Calculated properties

compound; symmetry; case; method; remark; result
IrO2; P4_2/mnm, tetragonal; Ge_i diffusion; PBEsol on r2SCAN geometries; not checked against measurements; "migration energy along [001] 1.15 eV; upper bound on the 3D migration barrier 1.94 eV; formation energy of the highest transition state for Ge migration, referenced to bulk Ge 4.58 eV"
Dy₂O₃; Ia3̄, cubic; silver on the dysprosium site, on the 8a site with 6 O neighbours at a mean 2.28 Å; HSE06; "less sure for a partly filled d or f shell; the host's gap may be too narrow"; "transition level ε(+2/+1) measured from the VBM 0.65 eV; transition level ε(+2/+1) measured down from the CBM 4.81 eV; transition level ε(+1/0) measured from the VBM 1.07 eV; transition level ε(+1/0) measured down from the CBM 4.39 eV; transition level ε(0/−1) measured from the VBM 1.81 eV; transition level ε(0/−1) measured down from the CBM 3.65 eV"
H-covered Co(0001) at a coverage of 9.5 H atoms/nm², starting from the clean surface; -; reaction H(g) → H(surface), lateral cell area of 0.63 nm²; rev-vdW-DF2//r2SCAN+rVV10; r2SCAN+rVV10 missed its lab check; average reaction energy from zero to this coverage -2.99 eV
hydroxylated wurtzite ZnO(0001), with 5.6 bridging OH per nm²; -; reaction O-H* + In(NMe2)3 → O-In(NMe2)2* + HNMe2 (first ligand exchange), 1.08 nm² cell; RPBE//r2SCAN+rVV10; "not checked against measurements; a more strongly bound state lies off this path; the polar slab has an unscreened field"; precursor-state adsorption energy before reaction (negative = bound) -0.39 eV
W2C; P-31m, trigonal; F_i diffusion, fastest diffusion direction, in the (001) plane, p(HF) = p(H2) = 1 bar, assuming a dilute solution and no compound formation; r2SCAN + harmonic transition-state theory; "not checked against measurements; reaching this path from the most stable site may cost more"; "log₁₀ of the permeability Φ (atoms m⁻¹ s⁻¹) at 100 °C -36.5; log₁₀ of the permeability Φ (atoms m⁻¹ s⁻¹) at 400 °C -12.4; log₁₀ of the permeability Φ (atoms m⁻¹ s⁻¹) at 800 °C -1.1"
diamond cubic Si; Fd-3m; C on Si's site next to interstitial Na, net spin 0 μB at charge +1 and 1 μB at charge 0; r²SCAN; "a lower electronic state was found; one charge is never the lowest (negative U); the pair isn't bound at some charges; one vibration describes it poorly; from an extrapolated curve; such barriers missed their lab check, and real ones can be far lower"; ΔE_b for electron capture, q = +1 (classical, from potential energy curves along the configuration coordinate) 0.29 eV
ZrSiO4; I4_1/amd, tetragonal; defect pair of an Al atom occupying a Si lattice site and H at an interstitial site (Al_Si–H_i), charge +1, spin 1/2, about C1 symmetry, nucleus: Al with 4 O at 1.68 to 1.81 Å, part of the defect, 1.81 Å from the atom with the most spin; r2SCAN on HSE06 geometries; the isotropic part lacks core polarization; "isotropic component of the aluminum-27 hyperfine interaction -20.5 MHz; ²⁷Al anisotropic hyperfine constant b (A∥ = a + 2b) 1.18 MHz"
low-density amorphous InGaZnO4 (4.75 g/cm³); -; "O atom (neighbours In at 2.08 Å (which has 4 O), In at 2.09 Å (5 O), In at 2.13 Å (3 O); 2.43 Å from the defect) at an O vacancy (charge 0; the missing O was bonded to 2 In and 1 Ga; nearest metals In at 1.5 Å, Ga at 1.7 Å, Zn at 2.5 Å, In at 2.7 Å and Ga at 3.0 Å), broadened by 1 eV, energy scale aligned to the experimental peak of ZnO"; r2SCAN with a full core hole; "not checked against measurements; a learned potential made the glass; includes a lasting rearrangement of the glass"; "absolute height of the 1st of 3 peaks in the oxygen K-edge absorption spectrum 1.42 Mb; O K-edge absorption cross section at the 2nd of 3 peaks 0.59 Mb; O K-edge absorption cross section at the 3rd of 3 peaks 0.44 Mb"
the gas-phase insertion ScBr3 + GeH2 → Sc(GeH2Br)Br2; -; -; ωB97X-D3(BJ); the bond is only partly broken in the product; "Hirshfeld charge of the scandium atom in the product 0.40 e; Hirshfeld charge of the germanium atom in the product 0.17 e"
amorphous multicomponent oxide with In, Ga and Zn cations in a mole ratio of 5:1:6; -; O atom (neighbours Zn at 1.98 Å (which has 4 O), In at 2.03 Å (6 O), In at 2.06 Å (5 O)), pristine, quenched model 5; HSE06 ΔSCF on r2SCAN geometries; "not checked against measurements; a learned potential made the glass"; O 1s BE shift vs. mean O BE of the defect-free film -0.56 eV
the gas-phase protolysis In(CH3)3 + (CH3)2NNH2 → In(CH3N(CH3)NH)(CH3)2 + CH4; -; -; ωB97X-D3(BJ); -; "r_In–N (new bond in product 1) 2.03 Å; Mayer bond order (MBO) of the newly formed In–N bond in the first product 0.99; Hirshfeld charge of In in the first product 0.60 e; interatomic distance R(H-C) of the newly created bond in the second product 1.10 Å; MBO(H–C) for the new bond in the second product 1.00"
α-cristobalite SiO2(101) with 4.9 single silanols per nm²; -; etch step (*NH)SiF(CH3)2 + H2O(g) → *NH2 + SiF(CH3)2(OH)(g) (H2O breaking the last Si-N back bond), 1.63 nm² cell; transition-state theory on HSE06-D3(BJ)//r2SCAN+rVV10 with a ωB97M-V cluster correction; r2SCAN+rVV10 missed its lab check on barriers; "log10 of the rate of passage through the TS in s⁻¹ per free site from the gas-phase reactant at 1 Torr and 25 °C -10.1; log10 of the rate of passage through the TS in s⁻¹ per free site from the gas-phase reactant at 1 Torr and 250 °C -4.8; log10 of the rate of passage through the TS in s⁻¹ per free site from the gas-phase reactant at 1 Torr and 600 °C -1.8; log10 of the rate constant in s⁻¹ for reaction from the adsorbed state at 25 °C -6.9; log10 of the rate constant in s⁻¹ for reaction from the adsorbed state at 250 °C 1.6; log10 of the rate constant in s⁻¹ for reaction from the adsorbed state at 600 °C 6.1"
ordered In0.25Al0.75As; P-43m, cubic; Ta at an interstitial site (Ta_i), ordered alloy, chemical potentials referenced to the elemental phases; HSE06; "a lower state may be missing; a hybrid suits this metal reservoir poorly; not checked against measurements"; "defect formation energy E^f for a mid-gap Fermi level 3.72 eV; favoured charge state with the Fermi energy at the middle of the band gap 2 e; formation energy E_f of the defect with charge +2 for a Fermi level at the top of the valence band 1.57 eV; formation energy E_f of the defect with charge +1 for a Fermi level at the top of the valence band 2.70 eV; formation energy E_f of the defect with charge 0 for a Fermi level at the top of the valence band 4.28 eV; formation energy E_f of the defect with charge -1 for a Fermi level at the top of the valence band 6.34 eV"
Pca2_1 ZrO2 (001) slab in vacuum (6 cation layers); -; polar axis c, 1×2 cell, with 2 × (OH⁻ added on the positive face and H⁺ added on the negative face), doped with 1 N for O and 1 F for O per 53 Å² cell, dopants in the outermost cation layer at the polarization's positive face; r2SCAN+rVV10; "not checked against measurements; includes a lasting rearrangement of the host"; "d_min(N–F) 2.95 Å; average change in host bond vectors far from the dopant sites 0.00 Å"
the transition state in the aqueous oxidation of the Si-Ge bond of SiH2(GeH3)-GeH3 (a cluster model of SiGe) by H2O2; -; "no further explicit waters, etchant at 1 mol/L, one-step oxidation; at this point: Si-O forms, Ge-O forms, Si-Ge breaks and O-O breaks"; B3LYP-D4/C-PCM; -; "length of the Si–Ge bond to the leaving group 2.414 Å; unsigned wavenumber of the imaginary mode 146 cm-1; incipient Si–O bond length 2.138 Å; bond angle between the attacking and departing groups 77 degrees"
Ge–Si bond oxidation by peracetic acid in water (GeH2F–SiH3 cluster model of SiGe); -; 1 M etchant, +3 explicit H2O, multi-step oxidation; LC-ωPBE-D3(BJ)/SMD//B3LYP-D4; "this method missed its lab check; ωB97M-V's barriers for Ge and SiGe are far above those from measured etch rates"; "largest free energy barrier at 25 °C measured from the reactants or any preceding minimum 112.2 kJ/mol; log₁₀(k_TST/s⁻¹) per bond (25 °C, [etchant] = 1 M) -6.9"